Computed values

At the PET-OMAD-S (machine-learned potential) level, a (0001) slab of lonsdaleite germanium (H-capped slab of thickness 13.2 Å) shows a surface energy relative to the bulk and H2 molecules of 0.270 J/m².

According to PET-OMAD-S (machine-learned potential), a (111) slab of diamond cubic elemental silicon (H-capped slab of thickness 15.7 Å) has a surface energy relative to the bulk and H2 molecules of 0.117 J/m².

According to PET-OMAD-S (machine-learned potential), the (11-20) surface of 2H-SiC [P63mc] (7.7 Å film, hydrogen-capped) has a surface energy relative to the bulk and H2 molecules of -0.025 J/m².

At the PET-OMAD-S (machine-learned potential) level, the (11-20) surface of SiGe [R-3m] (3.9 Å film, hydrogen-capped) shows a surface energy relative to the bulk and H2 molecules of 0.211 J/m².

According to MACE-MPA-0 (machine-learned potential), the (110) surface of C [Fd-3m] (3.8 Å film, hydrogen-capped) has a surface energy relative to the bulk and H2 molecules of -1.534 J/m².

At the MACE-MPA-0 (machine-learned potential) level, a (001) slab of ordered Sn₀.₅Ge₀.₅ [Pmma] (H-capped slab of thickness 12.3 Å) shows a surface energy relative to the bulk and H2 molecules of 0.708 J/m².